When a sheet of LiC12 (space group P6/mmm) (2 layers) is calculated with LDA, the DOS(E$_F$) is 0.125 states/eV per atom.